* 4H-SiC (space group P63mc), N-H pair (N_i–H_i), minimum-energy configuration at every charge state: HSE06 (remark: not checked against measurements) trap level Et − Ev (+1/0) 0.57 eV, pressure coefficient of ε(+1/0) − EV 4 meV/GPa, pressure coefficient of EC − ε(+1/0) -2 meV/GPa
* monoclinic HfO2 (space group P21/c), F on O's site next to N on O's site, in its lowest form at each charge: HSE06 (remark: not checked against measurements) acceptor ionization energy (0/-1) 5.66 eV, pressure coefficient of ε(0/-1) − EV 14 meV/GPa, pressure coefficient of EC − ε(0/-1) -13 meV/GPa